First-principles data

| compound | symmetry | case | functional | result |
|---|---|---|---|---|
| CoCu2 | P-3m1 | - | MACE-MPA-0 (machine-learned potential) | enthalpy of formation 0.10 eV atom⁻¹ |
| C49 titanium disilicide | Cmcm | (100) surface, slab thickness = 7.0 Å | GGA-PBEsol | electronic density of states near the Fermi level (within about 0.2 eV) 0.590 states/eV per atom |
| NaBH₄ (sodium tetrahydroborate) | P4₂/nmc | neutral H-site vacancy (VH), pure-element reservoirs, 24-atom supercell | GGA-PBEsol | defect formation enthalpy ΔHf 2.04 eV |
| Cd₂I₃Cl | R3̄m | sheet, thickness of 3 layers | PBE+D3(BJ) | energy of cleavage 0.20 J m⁻² |